* As₄O₇ [P1̄]: HSE06 hybrid DFT volume 14.3 Å³ per atom
* Sn₂ZrS₄Se₂ [P3m1], uniaxial ε_[112̄0] = +3%, ε⊥ = 0: r²SCAN+D3(BJ) (remark: without LO-TO splitting) highest optical phonon frequency at Γ 339 cm-1
* MgHg3RhNi [C2/m], at 12 GPa: r2SCAN meta-GGA volume 18.0 Å³ per atom
* Bi₂Sr₂O₂Se₃ [C2/m]: HSE06 hybrid DFT lattice constant a 13.59 Å, unit cell dimension b 4.094 Å, unit-cell edge length c 9.610 Å, ρ 6.417 g/cm^3, mean nearest-neighbour distance 2.442 Å, β (conventional cell) 123.4 deg